Q: What does r²SCAN ΔSCF on r²SCAN+rVV10 geometries give for an F atom (bonded to C; one of 3 alike) of intact adsorbed CF3COOH on clean m-HfO₂(1̄11) (0.76 nm⁻² coverage) (remark: not checked against measurements; at best metastable, as a reacted form is lower; a bond of the surface opens)?
A: The core-level F 1s binding-energy shift (relative to F bonded to C in gaseous CF3COOH) is -1.70 eV, the initial-state part of the F 1s shift (relative to F bonded to C in gaseous CF3COOH) is -0.62 eV and the final-state (screening) part of the F 1s shift (relative to F bonded to C in gaseous CF3COOH) is -1.08 eV.